Calculations on Ca2AsI (R-3m) with r2SCAN+rVV10 yield a shear modulus of 23 GPa and a Young's modulus of 57 GPa.
Calculations on cubic Ag (100) on top of tetragonal LaOBr (001) with r2SCAN+rVV10 (remark: this method failed a lab check: work of separation) yield a W_sep of 0.387 J/m^2.
With r2SCAN+rVV10, we obtain for rhombohedral Ca₂IP (R3̄m) (partner: Ag(001), face: (1 0 4)) an adhesion energy per unit area on Ag(001) calculated with r2SCAN+rVV10 of 0.94 J/m^2, a wetting ratio with the silver (001) surface calculated using r2SCAN with the rVV10 van der Waals correction of 0.37 and an interface energy with Ag(001) (r2SCAN+rVV10) of 0.88 J/m^2.
With r2SCAN, we obtain for monoclinic Ga₄La₃Mg₇ (C2/m) an E_form of -0.41 eV per atom.
With r2SCAN+rVV10, we obtain for cubic Ag₃PO₄ (110) on top of cubic ZnGa₂O₄ (110) a W_sep of 1.33 J/m^2, a closest atomic contact across the interface of 1.94 Å and a dipole potential step across the interface of -1.53 eV.
With r2SCAN, without spin-orbit coupling, over all directions, we obtain for K2NiF4-type Ba₂O₄Sn a me* of 0.41 m_0.
Calculations on cubic Ag (111) on top of tetragonal BaS₃ (001), coincidence cell 3 with r2SCAN+rVV10 yield a closest atomic contact across the interface of 2.53 Å and a dipole potential step across the interface of -0.203 eV.
Calculations on Im-3m Na(110) on R-3m GeSb2Te4(0001) with r2SCAN+rVV10 yield a closest atomic contact across the interface of 3.04 Å and a dipole potential step across the interface of -1.18 eV.
With r2SCAN+rVV10 with HSE06 band edges, we obtain for P63/mmc BN(0001) on F-43m InP(111)B, fit 2 a VBO (BN − InP) of -2.15 eV and a CBO (BN − InP) of 1.98 eV.
Calculations on cubic Na (100) on top of hexagonal BeO (101̄0) with r2SCAN+rVV10 (remark: this method failed a lab check: work of separation) yield a W_sep of 0.522 J/m^2.
With HSE06 + spin-orbit coupling, we obtain for the AlGaN (Al content 12.5%)/InGaN (In content 6.25%) heterojunction, coherently strained to (0001)-oriented GaN (remark: this method failed a lab check: barrier for holes) a VBO (Al₀.₁₂₅Ga₀.₈₇₅N − In₀.₀₆₂₅Ga₀.₉₃₇₅N) of -0.188 eV.
Calculations on the BeO (101̄0)/Au (001) interface with r2SCAN+rVV10 yield an interface distance d_int of 2.56 Å.